Simulation summary

## intermetallic CoPt$_2$Ni(100) slab (I4/mmm), 3.8 Å film
r2SCAN results
⟨d$_{NN}$⟩: 2.543 Å
z$_{max}$ − z$_{min}$ of the slab's atomic positions: 1.864 Å
minimum interatomic distance: 2.525 Å

## intermetallic MnFe$_3$Ni(110) slab (I4mm), 3.9 Å film
PBEsol results
remark: doubtful
net spin moment: 1.3 Bohr magnetons per atom

## SmOF (Pnma), (100) surface, 6.1 Å film
PBEsol results
electron work function: 4.3 eV

## yttrium silver aluminum germanide Y$_3$AgAl$_3$Ge$_2$ (P31m), neutral vacant yttrium site (Va$_{Y}$), 27-atom cell
optPBE-vdW results
density of states within about 0.4 eV of the Fermi energy: 0.428 states/eV per atom

## Pb4SeTe3 (Pm), Sb substituting for Pb (site 3 of 4), 1 in 16
r2SCAN+SOC results
energy of substitution: 1.3 eV

## palladium germanide Pd$_3$Ge (Pnma), (010) facet, 11.6 Å film
PBEsol results
specific surface energy: 1.9 J m-2

## intermetallic Ti$_2$Ta$_4$Nb (P$\bar{1}$), neutral tantalum-on-titanium antisite defect (Ta$_{Ti}$), 35-atom cell
PBEsol results
density of states within about 0.4 eV of the Fermi energy: 1.439 states/eV per atom

## barium tungsten oxide Ba$_3$W$_2$O$_9$ (R$\bar{3}$c), cesium on the barium site (Cs$_{Ba}$), 1 in 6
SOGGA results
theoretical largest gap near E$_F$: 3.465 eV
theoretical E$_{gap}$ (HOMO-LUMO): 0.248 eV

## AlGa$_2$B$_2$As$_5$ (R3m)
HSE06 results
theoretical direct gap E$_g$,dir: 0.932 eV
orientationally averaged effective hole mass (harmonic average): 0.207 m_e

## magnesium silver tin sulfide MgAg$_2$SnS$_4$ (P$\bar{4}$2m), chlorine on the sulfur site (Cl$_{S}$), 1 in 16
r2SCAN+D3(BJ)-ATM results
theoretical E$_{gap}$ (HOMO-LUMO): 0.370 eV

## La3ZnO (Imma), neutral C interstitial, 30-atom cell
PBEsol results
remark: doubtful: the cell, or its vacuum, may be too small for this result
density of states within about 0.4 eV of the Fermi energy: 0.741 states/eV per atom

## In$_6$P$_2$AsSb$_3$ (Pmm2), neutral vacant antimony site (Va$_{Sb}$) (site 3 of 3), 24-atom cell, from the pure elements
PBEsol results
energy of formation: 1.8 eV

## potassium thallium selenide KTlSe$_3$ (Cmc2$_1$), (110) facet, 6.0 Å film
HISS+SOC results
theoretical direct gap E$_g$,dir: 2.607 eV

## MgLiCl$_2$Br (P2$_1$/m)
HSE06 results
cell volume per atom: 23 A^3/atom

## intermetallic SrCa$_2$Al, (110)-oriented film, about 8 Å thick (on the ordered crystal's own axes)
HSE06 results
theoretical E$_{gap}$: 0.0 eV

## Zr4V8W4CN7 (Fmm2)
r2SCAN+SOC results
remark: doubtful: it includes the strain energy of another functional's geometry
ΔH$_f$: -0.8 eV per atom